First-principles data

## single gas-phase pair of neutral Cd atoms, lowest electronic state found, relative to the separate atoms
scalar-relativistic Hartree-Fock results
remark: not checked against measurements
V(r = 0.8 Å): 649.9 eV
V(r = 0.9 Å): 412.0 eV
V(r = 1 Å): 268.0 eV
V(r = 1.1 Å): 177.6 eV
V(r = 1.2 Å): 119.6 eV
V(r = 1.3 Å): 79.19 eV

## reaction Sc(acac)* + H* → Sc* + Hacac* on Sc/Si-terminated ScSi(010) (axes c < a < b), Hacac: acetylacetone (enol), acac: acetylacetonate
rev-vdW-DF2 results
remark: this method puts whole depositions too far uphill; the program warned about an electronic state
surface reaction energy ΔE, each adsorbate in its own cell: 2.99 eV

## molybdenum in Im-3m, O_i defect, most stable site, O next to 6 Mo, O taken from H2O with release of H2
RPBE on rescaled r²SCAN geometries results
remark: the same calculation in r2SCAN missed its lab check on heats of solution
E_sol (no ZPE): 2.67 eV
energy of dissolution (r2SCAN ZPVE included): 2.43 eV

## gas-phase reaction Si(nPr)Cl3 + NH3 → SiCl3(NH2) + C3H8
ωB97M-V//PBE0-D3(BJ) results
ΔH_rxn at 298 K: -51.2 kJ mol⁻¹
ΔGr at 298 K and 1 bar: -58 kJ mol⁻¹
ΔGr at 500 K and 1 bar: -64 kJ mol⁻¹
ΔGr at 700 K and 1 bar: -71 kJ mol⁻¹